DFT results

SiOCH model surface of methylated a-SiO2 (2.8 Si-CH3/nm², 1.4 OH/nm²), HCOOH adsorbed, 1.45 nm² cell, gas at 10 Pa by transition-state theory on r2SCAN+rVV10 (remark: not checked against measurements; one patch of a glass that a learned potential made; the slab may have a lower form) -> log₁₀ of the equilibrium fractional surface coverage of the undissociated molecule at 250 °C, reactions excluded -5.5
bare W(110), (cyclopentadienyl)tris(dimethylamido)hafnium adsorbed on a full inhibitor layer of butanoic acid (bound by nPrCOOH → C4H7O* + O* + ½ H2; 4.0 per nm²), 1.48 nm² cell, gas at 10 Pa by transition-state theory on optB88-vdW//r2SCAN+rVV10 (remark: not checked against measurements; with estimated vibrations) -> log₁₀ of the equilibrium fractional surface coverage of the undissociated molecule at 250 °C, reactions excluded -3.3
clean Ru(0001), (tert-butylimido)tris(dimethylamido)tantalum adsorbed on a full inhibitor layer of (dimethylamino)trimethylsilane (bound by SiMe3(NMe2) → SiC5H14N* + ½ H2; 1.9 per nm²), less one molecule per cell,, 1.57 nm² cell, gas at 10 Pa by transition-state theory on optB88-vdW//r2SCAN+rVV10 (remark: not checked against measurements; with estimated vibrations) -> log₁₀ of the equilibrium fractional surface coverage of the undissociated molecule at 250 °C, reactions excluded -0.3
Al2O3 (amorphous, 7.2 OH/nm²) with the adsorbate from Ru(dmbd)(CO)3 → Ru(dmbd)(CO)2* + CO, H2 adsorbed, 1.11 nm² cell, gas at 10 Pa by transition-state theory on rev-vdW-DF2//r2SCAN+rVV10 (remark: not checked against measurements; one patch of a glass that a learned potential made; the slab has a lower form) -> log₁₀ of the equilibrium fractional surface coverage of the undissociated molecule at 250 °C, reactions excluded -7.2
pristine (100) surface of TiN, MoCl5 adsorbed on a full inhibitor layer of butylphosphonic acid (bound by BuPO3H2 → PC4H10O3* + ½ H2; 5.6 per nm²), 1.78 nm² cell, gas at 10 Pa by transition-state theory on r2SCAN+rVV10 (remark: not checked against measurements; the adsorbed precursor is ionized, so this holds only at about one per cell; with estimated vibrations) -> log₁₀ of the equilibrium fractional surface coverage of the undissociated molecule at 400 °C, reactions excluded -3.9
amorphous Si3N4, surface groups: 4.3 NH2/nm² + 4.3 NH/nm², tricarbonyl(trimethylenemethane)ruthenium adsorbed on a full inhibitor layer of dichlorodimethylsilane (bound by SiMe2Cl2 + H* → SiC2H6Cl* + HCl; 2.6 per nm²), 1.16 nm² cell, gas at 10 Pa by transition-state theory on r2SCAN+rVV10 (remark: not checked against measurements; one patch of a glass that a learned potential made; the slab has a lower form; with estimated vibrations) -> log₁₀ of the equilibrium fractional surface coverage of the undissociated molecule at 250 °C, reactions excluded -9.2
amorphous HfO2 with 6.7 OH/nm², GeH4 adsorbed, 1.19 nm² cell, gas at 10 Pa by transition-state theory on r2SCAN+rVV10 (remark: not checked against measurements; one patch of a glass that a learned potential made) -> log₁₀ of the equilibrium fractional surface coverage of the undissociated molecule at 250 °C, reactions excluded -6.7